First-principles data

Formula	System	Theory	Length of the new Hf-N bond in the product [Å]
Si-H/NH-terminated β-Si$_3$N$_4$(0001) (6.0 and 6.0 nm⁻², respectively)	reaction N-H* + HfCp(NMe2)3 → N-Hf(C5H5)(NMe2)2* + HNMe2 (HfCp(NMe2)3 = (cyclopentadienyl)tris(dimethylamido)hafnium), lateral cell area: 1.50 nm²	r²SCAN+rVV10	2.20